DFT results

Q: What does DFT-r2SCAN give for Ca4Cu3Al in Pmm2?
A: The width of hyperbolic range is 0.00 eV and the mean interband ε2 from 800 to 2500 nm is 31.

Q: What does DFT-r2SCAN give for CaRhIn4 in Cmcm?
A: The width of hyperbolic range is 0.00 eV and the mean interband ε2 from 800 to 2500 nm is 44.

Task: estimate the DFT-r2SCAN result for Y2ZrRh2 in Immm.
Answer: width of hyperbolic range 0.00 eV and mean interband ε2 from 800 to 2500 nm 45

Task: estimate the r2SCAN+rVV10 result for Ca4RhCuZn2 in P-6m2.
Answer: width of hyperbolic range 0.00 eV and mean interband ε2 from 800 to 2500 nm 21